According to r2SCAN, Mn$_{5}$Al$_{8}$ in I4/m has an atomic volume of 14.0 A^3/atom.

At the r2SCAN level, BaSc$_{4}$Ir$_{3}$Cu in P4/nmm shows an atomic volume of 21.0 A^3/atom.

According to r2SCAN, Pm$_{30}$CdN$_{30}$S in R$\bar{3}$ (remark: 4f moments left out) has a net magnetization of 0.00 μB per atom.

According to r2SCAN, Mn$_{4}$GeP(011) in Pnma has a WF of 3.94 eV.

At the r2SCAN+rVV10 level, Tl$_{2}$InSe$_{3}$(310) in Ibam (remark: may be polar) shows a γ$_{surf}$ of 0.56 J/m2.

According to r2SCAN, a neutral Pb vacancy in K7LiPb8O12 in R3 (Pb-rich) has an E$_{f}$ of 2.79 eV.

According to r2SCAN+rVV10, B-V2O5 in C2/c has a K$_{0}$ of 142 GPa. In experiments on V2O5 (Pmmn), the bulk modulus is 50 GPa.

According to HSEsol, CaSn$_{3}$O$_{7}$ in Cc has an enthalpy of formation of -1.97 eV/atom.

At the r2SCAN level, Hf$_{7}$SnV$_{8}$W$_{4}$O$_{48}$ in P1 shows an enthalpy of formation of -2.83 eV/atom.

According to r2SCAN, La$_{2}$NTe(001) in P4/nmm has a γ$_{surf}$ of 0.33 J/m2.

At the PBEsol level, Ti$_{3}$Os$_{4}$Ge in Im$\bar{3}$m shows an atomic volume of 14.1 A^3/atom.

According to r2SCAN, AgPd$_{7}$O$_{12}$ in P2/m has an atomic volume of 11.4 A^3/atom.

At the r2SCAN+rVV10 level, Rb2Ca3Si4Te4O24 in R-3 shows a K$_{0}$ of 74 GPa.

According to r2SCAN+rVV10, Ba$_{3}$SnSi$_{3}$Se(211) in Pnma has a γ$_{surf}$ of 0.53 J/m2.

At the r2SCAN level, Ti$_{3}$C$_{2}$Bi in P6$_{3}$/mmc shows a G of 75 GPa and a Young's modulus of 192 GPa.

At the HSE06 level, Pb2La2O7 in Fd-3m shows a theoretical smallest valence-to-conduction band separation at the same k-point of 2.19 eV and a theoretical SOC-corrected band gap of 2.15 eV.

According to r2SCAN+rVV10, BaIrGeO in P4/nmm has a net magnetization of 0.00 μB per atom.

At the HSE06 level, Sr23HgSi8O40 in P2 shows a theoretical VBM–CBM gap of 4.13 eV.

At the r2SCAN level, ZrSn in P4/mmm shows a crystal density of 7.82 g/cc, a cohesive energy of the solid of 4.91 eV/atom and a DOS at the Fermi level of 0.457 per eV per atom.

At the r2SCAN level, TcPt4 in I4/m shows an enthalpy of formation of -0.12 eV/atom.

According to HSE06, MgHfO$_{3}$ in R$\bar{3}$ has a theoretical VBM–CBM gap of 6.75 eV.

At the r2SCAN level, LiTi13Al26 in Pmmm shows a theoretical VBM–CBM gap of 0.00 eV.

According to r2SCAN+U+rVV10, Ag$_{14}$Co$_{16}$Mn$_{4}$TeO$_{42}$ in P3 (remark: the magnetic order is undecided) has a largest site-resolved magnetic moment of 2.66 μ_B, a volume magnetization μ$_{0M}$ of 0.17 T and an energy change from FM to the most stable non-FM ordering of 0.0 meV per magnetic atom.

According to r2SCAN, Ru$_{3}$Zn$_{2}$Si in P$\bar{3}$m1 has a G of 99 GPa and a Young's modulus of 260 GPa.

According to HSE06, anti-Ruddlesden-Popper Ca$_{4}$Sb$_{2}$O has a theoretical smallest valence-to-conduction band separation at the same k-point of 1.84 eV and a theoretical SOC-corrected band gap of 1.34 eV.

According to r2SCAN+rVV10, the (10-1) surface of Li16Zn8Al16Se37S2 in P1 has a γ$_{surf}$ of 0.73 J/m2.

At the r2SCAN level, MgZnSe$_{2}$ in P$\bar{4}$m2 shows a G of 22 GPa and a Young's modulus of 59 GPa.

At the r2SCAN level, Cu$_{2}$SiS$_{3}$(010) in Cmc2$_{1}$ shows an ionization potential of 4.45 eV.

At the HSE06 level, Ba$_{3}$Si$_{2}$Te$_{2}$ in P2/c shows a theoretical smallest valence-to-conduction band separation at the same k-point of 1.56 eV and a theoretical SOC-corrected band gap of 1.52 eV.

At the r2SCAN+rVV10 level, Te$_{16}$O$_{33}$ in P1 shows an enthalpy of formation of -1.08 eV/atom.

At the r2SCAN level, Ti$_{5}$S$_{4}$ in I4/m shows a crystal density of 4.12 g/cc, a ΔE vs. competing phases of 84 meV/atom, a cohesive energy of the solid of 5.32 eV/atom and a DOS at the Fermi level of 0.82 per eV per atom.

According to r2SCAN, Mo3As in I-42m has an enthalpy of formation of -0.04 eV/atom.